Compound & Space group & System & Functional & Theoretical largest eigenvalue gap in the neighborhood of the Fermi level [eV] & Theoretical E$_{gap}$ (HOMO-LUMO) [eV] \\
\hline
ReIn$_{6}$Se$_{7}$ & P1 & far pair & DFT-HSE06 & 0.870 & 0.870 \\